Computed values

compound & system & functional & remark & segregation energy from a substitutional site in bulk Si (negative if bound) (most stable site) [eV] \\
\hline
Cu substituting for Si at the Σ7 (321)[-111] symmetric tilt grain boundary in diamond-cubic Si & charge 0, one solute atom per 1.66 nm² & DD-PBE0 & not checked against measurements & -1.29 \\